Simulation summary

the aqueous cleavage of the Si-N bond of SiF3-N(SiH3)2 (a cluster model of silicon nitride) by OH⁻, 6 further explicit waters, etchant at 1 mol/L, associative path | PBE0-D3(BJ)/SMD//B3LYP-D4 (remark: this method missed its lab check; no saddle was found, so a constrained structure stands in for it) | free energy of TS1 with respect to the isolated reactants at 25 °C (Si–O formation with 2 H transfers) 33.0 kJ/mol
MgO in Fm-3m, B on Mg's site next to Ti on Mg's site, charge +2, spin 1/2, about C1 symmetry, nucleus: B with 3 O at 1.40 Å and 3 Mg at 2.43 Å, part of the defect, 3.67 Å from the atom with the most spin | r2SCAN on HSE06 geometries | ¹¹B quadrupolar coupling constant C_Q 3.48 MHz | site spin magnetisation (Voronoi-cell integration) 0.000 electrons